| Crystal | Symmetry | Case | Theory | Remark | Result |
|---|---|---|---|---|---|
| SnGe5 (010) | Imm2 | 12.4 Å film, hydrogen-capped | PBEsol | - | film thickness t between the outermost non-hydrogen atom centers 10.38 Å; closest contact distance among atoms other than hydrogen 2.445 Å |
| hafnium zirconate | P-4m2 | point defect Hf_{i}⁰, 24-atom cell, from the pure elements | LDA | doubtful: it includes the strain energy of another functional's geometry | energy of formation 2.52 eV |
| paraelectric lithium metatantalate | - | - | PBE | doubtful | electron effective mass 0.64 m₀ |
| SnGe2SeTe2 (11-20) | P3m1 | 6.3 Å film | r2SCAN | - | E_vac − E_VBM 5.07 eV |
| beta-germanium(IV) nitride (0001) | P63/m | 4.7 Å film | PBE | - | surface energy σ 1.99 J/m2 |
| HfZrTaS6 | - | neutral S vacancy (next to 1 Hf and 2 Zr) in a sheet, 27-atom cell | PBE | doubtful | electronic DOS in a window of about ±0.4 eV centered on the Fermi energy 0.383 states/eV per atom |
| Al3As2Sb (11-20) | P3m1 | 10.3 Å film | PBEsol | - | E_vac − E_VBM 5.06 eV |
| Ga2Al3P4As (11-20) | R3m | 7.8 Å film | PBEsol | - | calculated E_g^dir 1.415 eV |
| TaPO | P21/c | (010) surface, 8.5 Å film | PBE | - | electronic DOS in a window of about ±0.2 eV centered on the Fermi energy 0.312 states/eV per atom |
| GaAlSb2 | Pm | point defect Si_{Ga} (site 2 of 3), 1 in 6 | r²SCAN+rVV10 | doubtful: it includes the strain energy of another functional's geometry | energy of substitution 1.50 eV |
| Mg4ZnO5 | - | thin (100)-oriented layer, about 9 Å thick ({211} on the underlying cubic axes), with Sn for the outermost Mg | HSE06@PBE | - | calculated E_g^dir 2.569 eV |
| Na2PdF4 | P21/c | - | vdW-DF-C09 | - | formation energy per atom -2.27 eV per atom |